formula & space group & system & functional & remark & defect formation energy [eV] \\
\hline
zirconium tantalum niobium nitride ZrTaNb2N4 & P-6m2 & neutral zirconium-site vacancy (VZr), 32-atom cell, from the pure elements & GGA-PBEsol & - & 2.38 \\
potassium copper hydride KCuH3 & I4/mcm & neutral carbon interstitial defect (C_i), 30-atom cell, from the pure elements & PET-OMat-S (machine-learned potential) & - & 1.34 \\
BiSbTe3 & - & neutral tellurium-on-bismuth antisite defect (TeBi) in a sheet, 20-atom cell, from the pure elements & PET-OMat-S (machine-learned potential) & - & 1.08 \\
defect chalcopyrite cadmium gallium telluride & - & neutral cadmium-site vacancy (VCd), 35-atom cell, from the pure elements & GGA-PBEsol & doubtful: it includes the strain energy of another functional's geometry & 2.29 \\